Calculated properties

Calculations on Heusler Rh2CuSn in Fm-3m with r²SCAN yield a density of 11.01 g/cm^3, a mean nearest-neighbour distance of 2.668 Å, a length of lattice vector a of 6.163 Å and an average Sn-site bond length (8 nearest neighbors) of 2.668 Å. When it is measured, a = 6.146 Å (Heusler). With r²SCAN, we obtain for tetragonal CaRu₂GeAs in I4mm, tetragonal a density of 7.201 g/cm^3, a mean nearest-neighbour distance of 2.585 Å, a length of lattice vector a of 4.219 Å, a length of lattice vector c of 10.10 Å and an average Ca-site bond length (22 nearest neighbors) of 3.490 Å. With r2SCAN+rVV10, we obtain for trigonal NbPtS₃Se in P3m1, trigonal a density of 6.397 g/cm^3, a mean nearest-neighbour distance of 2.454 Å, a length of lattice vector a of 3.495 Å, a length of lattice vector c of 11.37 Å and an average Nb-site bond length (6 nearest neighbors) of 2.550 Å. Calculations on rhombohedral Cu₅Mg in R32, rhombohedral with r²SCAN yield a density of 7.642 g/cm^3, a mean nearest-neighbour distance of 2.551 Å, a length of lattice vector a of 4.505 Å, a length of lattice vector c of 12.69 Å and an average Mg-site bond length (12 nearest neighbors) of 2.604 Å. With r2SCAN+D3(BJ), we obtain for monoclinic SnPt₃Te₈ in C2/m, monoclinic a density of 9.005 g/cm^3, a mean nearest-neighbour distance of 2.727 Å, a length of lattice vector a of 23.22 Å, a b-axis lattice constant of 4.073 Å, a length of lattice vector c of 7.042 Å and a cell angle beta (conventional cell) of 107.3 °. Calculations on Ca2Pd2Ru2SiGe3 in C2 with r²SCAN yield a density of 6.901 g/cm^3, a mean nearest-neighbour distance of 2.566 Å, a length of lattice vector a of 5.851 Å, a b-axis lattice constant of 10.41 Å, a length of lattice vector c of 5.856 Å and a cell angle beta (conventional cell) of 90.28 °. With r²SCAN, we obtain for Mo3Rh2Pt in P-6m2 a density of 12.91 g/cm^3, a mean nearest-neighbour distance of 2.722 Å, a length of lattice vector a of 2.770 Å, a length of lattice vector c of 13.33 Å and an average Pt-site bond length (12 nearest neighbors) of 2.776 Å. Calculations on orthorhombic CaSnO₂ in Pmmn, orthorhombic with HSE06 yield a density of 4.104 g/cm^3, a mean nearest-neighbour distance of 2.065 Å, a length of lattice vector a of 3.492 Å, a b-axis lattice constant of 5.834 Å, a length of lattice vector c of 7.577 Å and an average Ca-site bond length (6 nearest neighbors) of 2.390 Å.